{"formula": "OH on an initially clean (100) surface of TaC", "case": "coverage 0.78 per nm², intact", "xc": "rev-vdW-DF2", "min. d(O–Ta), adsorbate O to surface Ta [Å]": 1.94}
{"formula": "stepped Ta(110) surface with a single Al adatom at a close-packed step", "xc": "PBEsol", "shortest distance to an Ta atom at the bottom of the step [Å]": 2.65, "Bader charge at the step's foot [e]": 0.10, "absolute Hirshfeld spin magnetic moment at the base of the step [μ_B]": 0.00}
{"formula": "(2×1)-O phase on Mo(110), with half a monolayer of O in threefold hollow sites", "case": "one impact of a neutral 35 eV Ar atom, incident along the normal, aimed at a point 0.1 Å from the highest Mo atom, on a line that passes 1.77 Å from O 1.1 Å above the top and 1.78 Å from O 1.1 Å above the top, slab at 0 K, depths below the host's highest atom, negative above it", "xc": "r2SCAN molecular dynamics", "remark": "one trajectory, not a mean", "depth z of the projectile 33.9 fs into the simulation [Å]": -1.54, "depth z of the projectile 43.3 fs into the simulation [Å]": -2.02, "depth z of the projectile 52.4 fs into the simulation [Å]": -2.51, "depth z of the projectile 61.5 fs into the simulation [Å]": -3.00, "depth z of the projectile 79.6 fs into the simulation [Å]": -3.99, "depth z of the projectile 88.6 fs into the simulation [Å]": -4.49}
{"formula": "reaction in which H2O2 oxidizes the Si-Si bond of the silicon model cluster SiH2(SiH3)-SiH3 in water", "case": "4 further explicit waters, etchant at 1 mol/L, multistep oxidation", "xc": "DLPNO-CCSD(T)/CBS//B3LYP-D4 plus ωB97M-V/SMD solvation", "remark": "this method missed its lab check; the change with temperature is unreliable", "per-bond log10 TST rate (rate in s⁻¹) for 1 M etchant at T = 80 °C": -7.0}
{"formula": "nitrided GeO2 on Ge(001)", "case": "N atom (bonded to 3 Ge at 1.82 to 1.88 Å; 3.7 Å from the defect's centre; 0.9 Å into the amorphous GeO2 from the interface) at a Ge dangling bond (backed by three Ge) (charge 0; spin moment 1 μB; 0.9 Å into the Ge from the interface) in a stack", "xc": "r2SCAN ΔSCF on HSE06 geometries", "remark": "atoms' shifts narrowly missed their lab check; one small model of the interface; the mean of any spin-split line", "N 1s BE (vs. Ge VBM, calibrated to one measured peak) [eV]": 397.64}
{"formula": "amorphous indium gallium zinc oxide with an atomic ratio of In:Ga:Zn = 3:2:1", "case": "O atom (bonded to 3 In and 1 Ga at 1.94 to 2.50 Å), defect-free, quenched sample 5", "xc": "HSE06 on r2SCAN geometries", "remark": "such values missed their lab check; a learned potential made the glass", "¹⁷O quadrupole coupling constant (C_Q) [MHz]": 4.16}
{"formula": "initially bare Ge(100), with buckled dimers (p(2×2)), after adsorbing 0.8 HCl per nm²", "case": "1.28 nm² cell", "xc": "r2SCAN+rVV10", "remark": "this method missed its lab check on level shifts", "ΔV_vac relative to the unmodified surface, referenced to the bulk-like potential in the slab interior [eV]": 0.25}
{"formula": "PtCl2(CO)2 + PH3 → PtH(PH2)Cl2(CO)2 (gas phase, oxidative addition)", "xc": "CCSD(T)//ωB97X-D3(BJ)", "remark": "the same calculation in ωB97M-V missed its lab check on activation energies; its basis overbinds saddles with such heavy atoms, so the barrier is probably too low", "298 K activation enthalpy for the singlet channel measured from the separated-reactant asymptote [kJ/mol]": 136.4}
{"formula": "CaF2", "sg": "Fm-3m", "case": "interstitial F next to interstitial H, charge 0, C3v symmetry", "xc": "HSE06 at r2SCAN's lattice", "H···F distance from the defect H atom to the nearest acceptor it points toward [Å]": 1.323, "fluorine–hydrogen bond distance in the defect center [Å]": 0.987}
{"formula": "Ti(CH3)Cl3 adsorbed on Si-terminated C54-TiSi2(111) precovered with 3.7 N(CH3)2 per nm²", "case": "1.36 nm² cell", "xc": "RPBE//rev-vdW-DF2", "remark": "the same calculation in rev-vdW-DF2 missed its lab check on clean surfaces; an adsorbed state may be short-lived; it binds differently on the clean surface", "E_ads − E_ads(clean surface), positive if weaker [eV]": -0.03}
{"formula": "gas-phase dissociative ionization e⁻ + InMe(NMe2)2 → InMe(NMe2) + NMe2⁺ (rearranged) + 2 e⁻", "xc": "r2SCAN-D4//ωB97X-D3(BJ)", "remark": "not checked against measurements", "thermodynamic threshold energy at 0 K [eV]": 8.15}
{"formula": "oxygen vacancy (V_O) in amorphous indium aluminum oxide with In:Al = 2:1", "case": "mean over sites, Fermi level at the conduction band minimum, against ½O2", "xc": "HISS", "remark": "a learned potential made the glass; not checked against measurements", "defect formation energy E^f[X^q] for q = +2 [eV]": 4.13}
{"formula": "a free-standing (110) film of 8 cation layers cut from tetragonal (P42/nmc) HfO2", "case": "indexed on a 3.6 × 3.6 × 5.2 Å cell, in-plane lattice relaxed, with areas as cut, bare", "xc": "r2SCAN+rVV10", "remark": "not checked against measurements", "mean cation–O bond length for 2-coordinate O on the higher-vacuum-level side [Å]": 2.02, "⟨q_Bader⟩ of O bound to 2 cations at the higher-E_vac surface [e]": -1.26, "mean cation–O bond length for 4-coordinate O on the higher-vacuum-level side [Å]": 2.23, "⟨q_Bader⟩ of O bound to 4 cations at the higher-E_vac surface [e]": -1.33}
{"formula": "bare Al(111)", "case": "C atom (in C11H10Co2O5; bonded to O and Co; one of 5 alike) of the adsorbed product of the step CCTBA → CO* + C11H10Co2O5* (CCTBA dissociates at its Co-C bond), coverage 0.91 per nm²", "xc": "RPBE ΔSCF on r2SCAN+rVV10 geometries", "remark": "not checked against measurements; the product may have lower forms", "core-level C 1s binding-energy shift (relative to C bonded to O and Co in gaseous CCTBA, a mean over 6 such atoms, after adding the adsorbate-free surface's work function) [eV]": -2.56}
{"formula": "β-Si3N4(0001) with NH2 and NH coverages of 6.0 and 6.0 nm⁻²", "case": "band of the N-H stretch of NH bonded to two Si (one mode per cell) at the reacting site after the step N-H* + HfBr4 → N-HfBr3* + HBr, 1.5 nm² cell", "xc": "PBEsol", "remark": "not checked against measurements; the product may have lower forms", "IR intensity per cell with the field normal to the surface [km/mol]": 1.5}
{"formula": "W2C", "sg": "P-31m", "case": "Li migration by the interstitial mechanism", "xc": "RPBE on r2SCAN geometries", "remark": "not checked against measurements", "in-plane migration barrier, (001) plane [eV]": 1.71, "Em (3D) [eV]": 1.94, "solution energy at the highest saddle point, relative to bulk Li [eV]": 4.50}